- gas-phase dissociation SiHMe3 → SiHMe2 + CH3: r2SCAN-D4//ωB97X-D3(BJ) (remark: not checked against measurements) bond dissociation energy at 0 K 3.57 eV
- the gas-phase dissociation GaEtCl → GaEt + Cl: CCSD(T)//ωB97X-D3(BJ) (remark: not checked against measurements) bond dissociation energy at 0 K 2.95 eV
- gas-phase dissociation RuMe3 → RuMe2 + CH3: CCSD(T)//ωB97X-D3(BJ) (remark: not checked against measurements) bond dissociation energy at 0 K 2.49 eV
- the gas-phase dissociation ScCl3(C2H4) → ScCl3 + C2H4: r2SCAN-D4//ωB97X-D3(BJ) (remark: not checked against measurements) bond dissociation energy at 0 K 0.84 eV
- splitting of a free SiH$_{2}$(OSiH$_{3}$) molecule into neutral SiH(OSiH$_{3}$) and H fragments: PBE0-D3(BJ)//ωB97X-D3(BJ) (remark: not checked against measurements) bond dissociation energy at 0 K 2.51 eV
- gas-phase dissociation 4-MeC6H4NH2 → C7H7 (SMILES Cc1cc[c]cc1) + NH2, parent molecule: 4-methylaniline: ωB97M-V//ωB97X-D3(BJ) (remark: not checked against measurements) bond dissociation energy at 0 K 4.50 eV
- the gas-phase dissociation AlMe(OH)2 → Al(OH)2 + CH3: B2GP-PLYP-D3(BJ)//ωB97X-D3(BJ) (remark: not checked against measurements) bond dissociation energy at 0 K 3.52 eV
- the gas-phase dissociation SnF2(NH2)2 → SnF2(NH2) + NH2: r2SCAN-D4//ωB97X-D3(BJ) (remark: not checked against measurements) bond dissociation energy at 0 K 2.76 eV
- the gas-phase dissociation 1-C6H12 → CH2CHCH2CH2 + C2H5, parent molecule: 1-hexene: CCSD(T)//ωB97X-D3(BJ) (remark: not checked against measurements) bond dissociation energy at 0 K 3.75 eV
- splitting of a free SiCl$_{2}$(AsH$_{3}$) molecule into neutral SiCl(AsH$_{3}$) and Cl fragments: PBE0-D3(BJ)//ωB97X-D3(BJ) (remark: not checked against measurements) bond dissociation energy at 0 K 4.14 eV
- gas-phase dissociation AlCl3(SMe2) → AlCl2(SMe2) + Cl: PBE0-D3(BJ)//ωB97X-D3(BJ) (remark: not checked against measurements) bond dissociation energy at 0 K 5.13 eV
- the gas-phase dissociation ZnCl2(NH3) → ZnCl(NH3) + Cl: r2SCAN-D4//ωB97X-D3(BJ) (remark: not checked against measurements) bond dissociation energy at 0 K 4.61 eV
- the gas-phase dissociation PtHMe3 → PtMe3 + H: ωB97M-V//ωB97X-D3(BJ) (remark: not checked against measurements) bond dissociation energy at 0 K 2.32 eV
- splitting of a free RuI$_{2}$ molecule into neutral RuI and I fragments: ωB97M-V//ωB97X-D3(BJ) (remark: not checked against measurements; includes a large, rough spin-orbit shift) bond dissociation energy at 0 K 2.46 eV
- reaction HfO(g) → Hf(g) + O(g): B2GP-PLYP-D3(BJ)//ωB97X-D3(BJ) (remark: not checked against measurements; includes a large, rough spin-orbit shift; an atom's spin-orbit lowering may be too small) bond dissociation energy at 0 K 8.48 eV
- splitting of a free PbI$_{3}$ molecule into neutral PbI$_{2}$ and I fragments: CCSD(T)//ωB97X-D3(BJ) (remark: not checked against measurements) bond dissociation energy at 0 K 0.50 eV
- gas-phase dissociation MeOCH2CH2OMe → CH3OCH2CH2O + CH3, parent molecule: 1,2-dimethoxyethane: ωB97M-V//ωB97X-D3(BJ) (remark: not checked against measurements) bond dissociation energy at 0 K 3.46 eV
- gas-phase dissociation ZnEtBr → ZnBr + C2H5: r2SCAN-D4//ωB97X-D3(BJ) (remark: not checked against measurements) bond dissociation energy at 0 K 2.67 eV
- splitting of a free PH$_{2}$Br molecule into neutral PHBr and H fragments: PBE0-D3(BJ)//ωB97X-D3(BJ) (remark: not checked against measurements) bond dissociation energy at 0 K 3.12 eV
- splitting of a free BO$_{2}$ molecule into neutral BO and O fragments: CCSD(T)//ωB97X-D3(BJ) (remark: not checked against measurements) bond dissociation energy at 0 K 5.42 eV
- gas-phase dissociation Cu(acac)(SMe2) → Cu(SMe2) + acac, acac: acetylacetonato: r2SCAN-D4//ωB97X-D3(BJ) (remark: not checked against measurements) bond dissociation energy at 0 K 4.25 eV
- gas-phase dissociation Mo(NtBu)2(NH2)2 → Mo(NtBu)2(NH2) + NH2: PBE0-D3(BJ)//ωB97X-D3(BJ) (remark: not checked against measurements) bond dissociation energy at 0 K 3.56 eV
- gas-phase dissociation SnH3Et → SnH3 + C2H5: ωB97M-V//ωB97X-D3(BJ) (remark: not checked against measurements) bond dissociation energy at 0 K 2.72 eV
- gas-phase dissociation GaHEt → GaH + C2H5: ωB97M-V//ωB97X-D3(BJ) (remark: not checked against measurements) bond dissociation energy at 0 K 1.22 eV
- splitting of a free ReS$_{2}$ molecule into neutral ReS and S fragments: ωB97M-V//ωB97X-D3(BJ) (remark: not checked against measurements; a ground state's spin is unsure) bond dissociation energy at 0 K 4.99 eV
- splitting of a free NbCl$_{5}$ molecule into neutral NbCl$_{4}$ and Cl fragments: r2SCAN-D4//ωB97X-D3(BJ) (remark: not checked against measurements) bond dissociation energy at 0 K 3.12 eV
- gas-phase dissociation Me2SO2 → CH3SO2CH2 + H, parent molecule: dimethyl sulfone: B2GP-PLYP-D3(BJ)//ωB97X-D3(BJ) (remark: not checked against measurements) bond dissociation energy at 0 K 4.37 eV
- gas-phase dissociation InMe(OMe) → In(OMe) + CH3: ωB97M-V//ωB97X-D3(BJ) (remark: not checked against measurements) bond dissociation energy at 0 K 0.66 eV
- the gas-phase dissociation HNEtMe → NHEt + CH3, parent molecule: ethylmethylamine: r2SCAN-D4//ωB97X-D3(BJ) (remark: not checked against measurements) bond dissociation energy at 0 K 3.05 eV
- gas-phase dissociation MgCp(SH) → Mg(SH) + Cp: ωB97M-V//ωB97X-D3(BJ) (remark: not checked against measurements) bond dissociation energy at 0 K 3.62 eV
- gas-phase dissociation MgMeCl → MgMe + Cl: r2SCAN-D4//ωB97X-D3(BJ) (remark: not checked against measurements) bond dissociation energy at 0 K 4.84 eV
- gas-phase dissociation ZrCl2(NMe2) → ZrCl(NMe2) + Cl: CCSD(T)//ωB97X-D3(BJ) (remark: not checked against measurements; a ground state's spin is unsure) bond dissociation energy at 0 K 5.49 eV